Simulation summary

HgCd3Te4 in I-42m was studied in r2SCAN+rVV10, where its ΔH$_f$ equals -0.42 eV/atom.

Vacancy-mediated Li self-diffusion in LiH (lithium hydride) (rock-salt, 1- charge state) was studied in RPA+ on HSE06's orbitals, where its energy barrier of the shortest elementary jump (2.83 Å) equals 0.53 eV.